{"formula": "H₂O on (CH₃)₃CN-precovered Mo(110) (2.9 (CH₃)₃CN/nm²)", "case": "1.75 nm² cell", "xc": "r2SCAN+rVV10//rev-vdW-DF2", "remark": "the same calculation in rev-vdW-DF2 missed its lab check on clean surfaces", "adsorbate binding energy (negative = attractive) [eV]": -0.57}
{"formula": "Ru(cod)(CO)3 adsorbed on Ru(0001) precovered with 7.5 CO per nm²", "case": "1.59 nm² cell, cod: 1,5-cyclooctadiene", "xc": "RPBE//rev-vdW-DF2", "remark": "the same calculation in rev-vdW-DF2 missed its lab check on clean surfaces; a ligand is bound by another atom than usual", "adsorbate binding energy (negative = attractive) [eV]": 0.88, "ΔΔE_ads vs. clean surface (positive = weaker binding) [eV]": 2.21}